Simulation summary

Crystal & Symmetry & System & Functional & Result \\
\hline
L12-ordered Ni3Co & - & (001) in-plane biaxial strain of +2.4%, no out-of-plane cell relaxation & r2SCAN & maximum first-shell Co–neighbour separation r_max 2.526 Å \\
clinosafflorite (cobalt diarsenide) & - & uniaxially strained by -0.5% along [010] & r2SCAN & maximum first-shell Co–neighbour separation r_max 2.398 Å; mean transverse strain ε_trans 0.081 % \\
MnCoPtNi & Pmmm & (001) biaxial strain, ε = +0.75% & r2SCAN & maximum first-shell Co–neighbour separation r_max 2.674 Å; strain component in the direction normal to (001) -0.825 % \\
Nb10CoRh & C2/m & (100) biaxial strain, ε = -1.5% & PBEsol & maximum first-shell Co–neighbour separation r_max 2.802 Å; strain component in the direction normal to (100) 1.676 % \\
cobalt monosilicide & Pnma & - & r2SCAN & maximum first-shell Co–neighbour separation r_max 2.356 Å \\
Ti2Rh2Co3Ni & Fmmm & uniaxially strained by +2.4% along [001] & r2SCAN & maximum first-shell Co–neighbour separation r_max 2.619 Å; mean transverse strain ε_trans -0.737 % \\
Y2CoRu3P4 & C222 & (001) biaxial strain, ε = -1% & r2SCAN & maximum first-shell Co–neighbour separation r_max 2.284 Å; strain component in the direction normal to (001) 0.535 % \\
Ru2Co2Ni & P2/m & -2% biaxial strain in the (001) plane & r2SCAN & maximum first-shell Co–neighbour separation r_max 2.641 Å; strain component in the direction normal to (001) 1.215 % \\
Ca3CoC4 & C2/m & (100) biaxial strain, ε = -0.5% & r2SCAN & maximum first-shell Co–neighbour separation r_max 1.800 Å; strain component in the direction normal to (100) 0.539 % \\
Co6Zn3Si2Ge & Cmmm & - & r2SCAN & maximum first-shell Co–neighbour separation r_max 2.787 Å \\
CoAgTe4 & P2/m & pressure: 1 GPa & r2SCAN & maximum first-shell Co–neighbour separation r_max 2.589 Å; change in cell volume -2.840 % \\
MnCo & Pmma & (001) biaxial strain, ε = -0.5% & r2SCAN & maximum first-shell Co–neighbour separation r_max 2.466 Å; strain component in the direction normal to (001) 0.307 % \\
LaYCo & Immm & at 2 GPa & r2SCAN & maximum first-shell Co–neighbour separation r_max 2.810 Å; change in cell volume -4.375 % \\
CoMo3 & Immm & +0.5% uniaxial strain along [001] & r2SCAN & maximum first-shell Co–neighbour separation r_max 3.135 Å \\